reaction Al(C2H5)2(Cp)* → Al(C2H5)2* + (Cp)* on Al/Sc-terminated Al3Sc(111)
functional: r2SCAN+rVV10//rev-vdW-DF2
remark: the same calculation in rev-vdW-DF2 missed its lab check
barrier height from the adsorbed reactant to the transition state: 0.25 eV
transition-state energy referenced to the vapour-phase reactant: -1.43 eV